DFT results

PET-MAD (a learned potential) gives H hopping along Si⁰-Ge(for Si²⁺)-CH2(for O) at a Si(110)/SiO2 interface, model H (entry 20: Si-Si 2.40 Å, Si-O-Si 129°) at +3.0% strain a reaction energy ΔE for the diffusion step of 0.289 eV and a migration barrier E_m of 1.63 eV. PET-MAD (a learned potential) gives S hopping along S(for O)-Si⁴⁺-S(for O) in amorphous SiO2, model A (around 144: Si-O-Si 174° and 131°) a reaction energy ΔE for the diffusion step of -1.68 eV and a migration barrier E_m of 0.0097 eV.